Within transition-state theory on rev-vdW-DF2, Au/RuO2(110) (single adatom, bare surface) (remark: the same calculation in r2SCAN+rVV10 missed its lab check on barriers) is found to have a rate per path of hopping in the easiest direction (25 °C) of 3.2e+07 s⁻¹, a rate per path of hopping in the easiest direction (100 °C) of 2.8e+08 s⁻¹, a rate per path of hopping in the easiest direction (250 °C) of 3.3e+09 s⁻¹ and a rate per path of hopping in the easiest direction (400 °C) of 1.3e+10 s⁻¹.
A C atom (bonded to 3 H and N; C-N 1.45 Å; one of 9 alike) of intact adsorbed Ta(NMe2)5 on fluorinated (-111) surface of monoclinic HfO2 with 18.3 F atoms per nm² (surface concentration Γ = 0.76 nm⁻²) was studied in HSE06 ΔSCF on r2SCAN+rVV10 geometries (remark: not checked against measurements; the surface is metastable, as it has a lower form; a bond of the surface opens), where its core-level C 1s binding-energy shift (relative to C bonded to 3 H and N in gaseous Ta(NMe2)5) equals 2.96 eV.
The vacancy–sodium complex (VMg–NaMg) in B1 magnesium oxide (charge +1, spin 2, about C2v symmetry, nucleus: O with 4 Mg at 2.02 to 2.21 Å and 1 Na at 2.25 Å, with the most spin, mean of 2 alike) was studied in HSE, where its net p spin on the atom (in its PAW sphere) equals 0.647 electrons.
Within r²SCAN, cleavage fracture on a (100) plane decorated with As_Mo substitutional defects in Mo (molybdenum) in Im-3m, cubic (arsenic sheet concentration 2.52/nm², equivalent to 1 in every 4 primitive planar cells, neutral supercell, to be split at an interlayer distance of 1.58 Å, As in the still intact crystal) (remark: r2SCAN probably overstates the clean faces' magnetism) is found to have a Bader charge of As of -0.81 e, a shortest As-Mo distance of 2.746 Å and an expansion normal to the sheet of 0.00 Å.
Tin on a lattice site (SnW) in W (tungsten) in Pm-3n, cubic (most stable of the symmetry-inequivalent sites) was studied in r²SCAN, where its Bader charge of Sn equals -0.29 e, its magnetic moment of Sn equals 0 μB, its relaxation volume equals 2.7 Å³ and its shortest Sn-W distance equals 2.87 Å.
Within B3LYP-D4/C-PCM, the first transition state in the aqueous cleavage of the Zn-O bond of Zn(OH)(H2O)2-OIn(OH)2(H2O) (a cluster model of an oxide of In, Ga, Zn or Sn, such as IGZO or ITO) by oxalic acid (3 further explicit waters, etchant at 1 mol/L, a path on which the metal first binds the new group; at this point: Zn-O forms) is found to have a Zn-O distance (forming bond) of 2.456 Å and an angle between the forming bond and the bond to the leaving group of 88 degrees.
RuCp2 adsorbed on β-Si3N4(0001) with 6.0 Cl and 6.0 NH per nm² (coverage 0.67 per nm², intact) was studied in r2SCAN+rVV10 (remark: not checked against measurements), where its adsorption energy (negative if bound) equals -0.42 eV.
Within r2SCAN-D4/SMD//B3LYP-D4, the H3PO4-promoted hydrolytic cleavage of the SiF2-NH bond (Si–N) in cyclic SiF2NH(SiH2NH)2 (a cluster model for silicon nitride) in water (3 additional explicit water molecules, 1 M etchant, associative mechanism) (remark: this method missed its lab check) is found to have a Gibbs energy of the seventh intermediate relative to the separated reactants (adduct, 25 °C) of 17.7 kJ/mol, a Gibbs energy of the seventh transition state relative to the separated reactants (Si-N breaks, 25 °C) of 22.6 kJ/mol and a Gibbs energy of the product complex relative to the separated reactants (25 °C) of -36.0 kJ/mol.
a Si vacancy near the Si3N4/Si(111) interface (Si side of interface 1, 7.0 Å in, site bound to 4 Si) was studied in r²SCAN (remark: one site in one model; a nearby site is lower; a lower state of another sort isn't counted; not converged with the cell's size; the same calculation in HSE06 missed its lab check), where its effective correlation energy U (charge -1) equals 0.36 eV and its effective correlation energy U (charge -2) equals 0.41 eV.
the 6-cation-layer free-standing (001) slab of α-PbO2-structured TiO2 (Pbcn) (Miller indices referred to a 4.5 × 5.5 × 4.9 Å cell, 2×1 surface cell, 3 H2O adsorbed per 50 Å² cell on each surface) was studied in r2SCAN+rVV10 (remark: not checked against measurements), where its effective coordination number in cation layer 1 (counted from the surface, mean of both faces) equals 5.2, its effective coordination number in cation layer 2 (counted from the surface, mean of both faces) equals 5.5 and its effective coordination number in cation layer 3 (counted from the surface, mean of both faces) equals 5.5.
the gas-phase reaction WF6 + Si(NH2)(OSiH3)3 → W(NH2)F5 + SiF(OSiH3)3 (second reactant: a molecular model of an amino group on oxide; surface modeled: silicon oxynitride) was studied in CCSD(T)//ωB97X-D3(BJ) (remark: not checked against measurements), where its reaction enthalpy at 298 K equals -48.9 kJ/mol.
Within rev-vdW-DF2//r2SCAN+rVV10, the etch step (*C)3CH + CH3(g) → (*C)3C• + CH4(g) (CH3• taking H) on H-terminated diamond(111) with a single H on every uppermost C atom (periodic slab with a lateral area of 0.88 nm²) (remark: r2SCAN+rVV10 missed its lab check on barriers; semilocal DFT tends to lower or remove radicals' barriers) is found to have an activation barrier (from the adsorbed state) of 0.23 eV, a transition-state energy (relative to the separated reactants) of 0.10 eV and a reverse barrier (from the adsorbed products) of 0.58 eV.
the reaction Rh(C2H4)2(acac)* → Rh(C2H4)(acac)* + C2H4* on Rh(111) precovered with 10.2 Si per nm² (1.57 nm² cell, acac: acetylacetonate) was studied in harmonic transition-state theory on optB88-vdW//rev-vdW-DF2 (remark: the same calculation in rev-vdW-DF2 missed its lab check on clean surfaces' barriers; the surface itself rearranges; a bond is so stretched that an adsorbate may be little more than its pieces; an adsorbed state may be short-lived; no saddle was found on the path; may be too fast, as any rise to the separated fragments isn't counted; further bonds break past the saddle), where its log10 of the forward rate constant in s⁻¹ (200 °C) equals 10.1, its log10 of the forward rate constant in s⁻¹ (300 °C) equals 11.2 and its log10 of the forward rate constant in s⁻¹ (400 °C) equals 12.0.
Within HSE06 on r2SCAN geometries, a Ga atom (bonded to 4 O; 3.98 Å from the defect) at an O vacancy holding two H (charge +2; as one H on metal and a hydroxyl; the missing O was bonded to 2 In and 1 Zn; nearest metals In at 1.8 Å, Zn at 2.5 Å, Zn at 2.7 Å, In at 2.8 Å and Zn at 3.2 Å) in amorphous In-Ga-Zn oxide (In:Ga:Zn = 2:1:2) (remark: such values missed their lab check; a learned potential made the glass; the structure isn't a minimum in HSE06; includes a lasting rearrangement of the glass) is found to have a quadrupole coupling C_Q of ⁷¹Ga of 22.1 MHz.
The reaction O-InMe(dmp)* + NH3 → O-In(NH2)(dmp)* + CH4 (co-reactant's ligand exchange; following O-H* + InMe2(dmp) → O-InMe(dmp)* + CH4; the grafted In is bonded to one O of the surface; dmp = 3-dimethylaminopropyl) on low-cristobalite SiO2(101) carrying 4.9 single (Q³) SiOH groups per 100 Å² (periodic cell with a 1.63 nm² cross section) was studied in transition-state theory on rev-vdW-DF2//r2SCAN+rVV10 (remark: r2SCAN+rVV10 missed its lab check on barriers; a higher saddle may lie on the way), where its log10 of the rate of crossing the barrier in s⁻¹ (from the gas at 1 Torr, per free site, 100 °C) equals -6.4, its log10 of the rate of crossing the barrier in s⁻¹ (from the gas at 1 Torr, per free site, 200 °C) equals -4.7, its log10 of the rate of crossing the barrier in s⁻¹ (from the gas at 1 Torr, per free site, 300 °C) equals -3.5, its log10 of the rate of crossing the barrier in s⁻¹ (from the gas at 1 Torr, per free site, 400 °C) equals -2.7, its log10 of the rate constant of crossing the barrier in s⁻¹ (from the adsorbed state, 100 °C) equals -3.9 and its log10 of the rate constant of crossing the barrier in s⁻¹ (from the adsorbed state, 200 °C) equals -0.5.
Within RPBE on r2SCAN geometries, an extra Ge atom in amorphous TiN (relaxed from the largest voids, mean over sites) (remark: not checked against measurements; a learned potential made the glass; the glass settled further at some sites) is found to have a solution energy (against bulk Ge) of 1.27 eV.